crystal; space group; case; theory; remark; result
GaAl4As2Sb3; Cm; -; HSE06; -; calculated smallest direct gap 1.363 eV
orthorhombic In₃Ga₃S₈; Imm2, #44; neutral vacant gallium site (6-fold site), 28-atom cell, from the pure elements; SevenNet-l3i5 (machine-learned potential); -; defect formation energy 0.2 eV
tetragonal SrHfO₃; I4/mcm, #140; yttrium dopant on a hafnium site, 1 in 6; r2SCAN+D3(BJ)-ATM; doubtful: the cell's symmetry or starting geometry may have kept it from a lower structure; substitution energy 3.6 eV
monoclinic MgV₂O₂F₆; C2, #5; -; PBE0; -; "calculated gap between filled and empty levels 3.926 eV; largest spin moment on one atom 0.846 μB"